Simulation summary

Ag3CuAc4O4SeS3 (Cm) / r2SCAN / formation energy: -2.2 eV per atom
SnZrS2Te2 (Pm), 2D sheet, 1L / SOGGA (remark: doubtful: it includes the strain energy of another functional's geometry) / formation energy: -0.7 eV per atom
HfSi3O8 (Immm) / r2SCAN / formation energy: -3.0 eV per atom
scandium monosilicide (Pnma) / HSE06 (remark: doubtful: it includes the strain energy of another functional's geometry) / formation energy: -0.9 eV per atom